crystal, space group, system, theory, remark, magnetic moment [μB per atom], experiment
MnRu2Sn, Fm-3m, -, r2SCAN, not the ground state, 0.80, -
Co3Fe4Pd, Im-3m, -, PBE, -, 2.09, -
LiAg2FeF6, P21/c, -, PBE+U, -, 0.50, -
paraelectric hexagonal MnO3Y, -, (10-10) in-plane biaxial strain of +2%, LDA, -, 0.80, "MnO3Y (hexagonal, P63cm): saturation moment per atom = 0.04 μB (in a saturating field, average per Mn over oxygen-deficient strained film on Al2O3 with coexisting ferromagnetic and antiferromagnetic regions, SQUID magnetometry)"